Calculated properties

Crystal  System  Functional  Remark  Dopant or impurity segregation energy, bulk Mo substitutional site as zero (negative if trapped) [eV]
V at the Σ3 (111)[1-10] symmetric tilt grain boundary in bcc Mo  substituting on the most compressed Mo site, one solute atom per 0.69 nm²  r2SCAN meta-GGA  this method missed its lab check  -0.01